Computed values

Crystal  Space group  Theory  Remark  Static permittivity
orthorhombic MgGePAs  #24  GGA-PBEsol  doubtful  13
tetragonal NaCs<sub>2</sub>SbSe<sub>4</sub>  #121  r2SCAN meta-GGA  -  7